Computed values

ZrC (Fm-3m, cubic), vacancy-mediated Cd diffusion, substitutional on the C site, paired with V_C
functional: DFT-r2SCAN
Cd magnetic moment in the lowest-energy configuration: 0 μ_B
defect-induced volume change upon relaxation, lowest-energy state: 18.7 Å3
nearest cadmium-zirconium separation in the lowest-energy state: 2.62 Å
nearest cadmium-carbon separation in the lowest-energy state: 3.32 Å